Formula & Space group & System & Functional & Remark & Result \\
\hline
SiO2 on Si0.75Ge0.25(001) strained to Si & - & Si dangling bond (backed by two Si and one Ge, a centre of the Pb family) with added S near the interface, 0.9 Å into the Si0.75Ge0.25 from interface 1 & DFT-HSE06 & one site in one model; the site was built around H, so may be tight; a lower structure may be missing; not checked against measurements & passivation reaction energy (negative if exothermic) exchanging atoms with orthorhombic S8 (Fermi level at mid-gap of Si0.75Ge0.25) -0.71 eV; passivation reaction energy (negative if exothermic) from H2S, releasing H2 (Fermi level at mid-gap of Si0.75Ge0.25) -0.29 eV \\
Al & Fm-3m & dissolved Hf & PBEsol on r²SCAN geometries & the same calculation in r2SCAN missed its lab check on differences between solutes & equilibrium Ea for diffusion via vacancies, from the ground-state site 2.01 eV \\
bare β-Si3N4(0001) & - & O atom (bonded to C, and to Si of the surface; one of 2 alike) of intact adsorbed CO2, coverage 0.67 per nm² & r²SCAN+rVV10 & the surface is metastable, as it has a lower form & d_O-C 1.34 Å; d(O–Si_surf) 1.77 Å; height above the topmost non-hydrogen atom of the adsorbate-free surface 1.1 Å \\
diamond cubic silicon & - & complex formed by arsenic on a lattice site and tellurium on a lattice site, spin magnetic moments of 1 and 0 μB in charge states +2 and +1, respectively & HISS & it has rearranged away from the named sites; the pair isn't bound at some charges; one vibration describes it poorly; such barriers missed their lab check, and real ones can be far lower & classical activation energy for hole capture at charge +1, from the CC diagram 0.02 eV; ΔEb for h⁺ capture (Marcus), initial charge state +1 0.00 eV \\